Calculated properties

r2SCAN+SOC run on intermetallic La4MgIr in #216, r2SCAN-relaxed structure finished: mean Fermi velocity vF = 1.73 ×10⁵ m/s
r²SCAN run on AgInSe2 in R-3m, r2SCAN structure (remark: it has a gap, or nearly one, in some functional, so may be no metal; the lattice has imaginary phonons at 295 K in one or more functionals) finished: mean Fermi velocity vF = 3.39 ×10⁵ m/s